Calculated properties

crystal	system	theory	remark	r(projectile–nearest atom) at t = 1.2 fs [Å]	r(projectile–nearest atom) at t = 7.1 fs [Å]	r(projectile–nearest atom) at t = 13 fs [Å]	r(projectile–nearest atom) at t = 18.9 fs [Å]	r(projectile–nearest atom) at t = 24.9 fs [Å]	r(projectile–nearest atom) at t = 28.7 fs [Å]
initially bare TiN(100), after 5.6 exchanges per nm² of N for O	one impact of a neutral 25 eV Ar atom, incident along the normal, aimed at a point 0.1 Å from the highest Ti atom, on a line that passes 0.10 Å from Ti 0.2 Å below the top and 1.94 Å from N at the top, slab at 0 K, depths below the host's highest atom, negative above it	r2SCAN molecular dynamics	one trajectory, not a mean	4.26	3.61	2.96	2.31	1.72	1.52